Calculated properties

r2SCAN run on Zr12Si8SeS3 (P21/m) finished: magnetization M = 0.00 Bohr magnetons per atom